First-principles data

| Crystal | Case | Method | Remark | Stable charge state (EF at VBM of orthorhombic Hf₀.₅Zr₀.₅O₂) [e] | Stable charge q for EF at the CBM of orthorhombic Hf₀.₅Zr₀.₅O₂ [e] |
|---|---|---|---|---|---|
| an O vacancy with 2 Al in place of Hf and Zr beside it near the interface of orthorhombic Hf0.5Zr0.5O2(100) on amorphous SiO2 | 0.3 Å into the orthorhombic Hf0.5Zr0.5O2 from interface 1 | HISS | one site in one model; shallow levels aren't counted | 2 | -2 |